Simulation summary

According to HSE06, WInO4 (space group Cmmm) (+3% biaxial strain in the (001) plane) has a theoretical band-gap energy of 0.00 eV.

At the HSE06 level, InGa$_2$As$_3$ (space group C2/m) shows a theoretical band-gap energy of 0.65 eV.

At the LAK level, Ga$_3$NSb$_2$ (space group Pmm2) shows a theoretical band-gap energy of 0.00 eV.

According to PBEsol, Ca$_2$NiCu (space group Amm2) has a theoretical band-gap energy of 0.00 eV.

According to LDA, SrCaAuAl (space group Amm2) has a theoretical band-gap energy of 0.00 eV.

At the GW (G0W0@r2SCAN) level, phenacite-type Ge$_3$N$_4$ (-3% (10$\bar{1}$0) biaxial strain) shows a theoretical band-gap energy of 4.28 eV.

According to PBEsol, NiPt (space group R$\bar{3}$m) (fixed RuPt cell) has a theoretical band-gap energy of 0.00 eV. In experiments on unstrained Pt0.5Ni0.5 (alloy, disordered fcc, Fm-3m), the band gap is 0 eV (a metal, no gap).

According to revTPSS, In$_5$P$_3$AsSb (space group Cm) (remark: doubtful: the gap is so narrow that the bands may be crossed or inverted) has a theoretical band-gap energy of 0.02 eV.

According to PBEsol, In3GaAs3P (space group Pmm2) has a theoretical band-gap energy of 0.00 eV.

At the GW (G0W0@r2SCAN) level, Na$_2$H$_2$ClF$_3$ (space group Pm) shows a theoretical band-gap energy of 9.01 eV.

At the LDA level, ZrRhSb (space group F-43m) shows a theoretical band-gap energy of 1.26 eV.

At the EV93 level, KAuC2 (space group P42/mmc) shows a theoretical band-gap energy of 2.36 eV.